With r²SCAN+SOC, we obtain for hexagonal gadolinium oxysulfide a Gd orbital moment for magnetization along the a axis of 0.015 Bohr magnetons and an orbital magnetic moment of gadolinium with spins along [122] of 0.015 Bohr magnetons.

With r²SCAN+SOC, we obtain for monoclinic V3NiP4 in Pm a Ni orbital magnetic moment (spin quantization axis along [1 0 −0.04]) of 0.006 Bohr magnetons.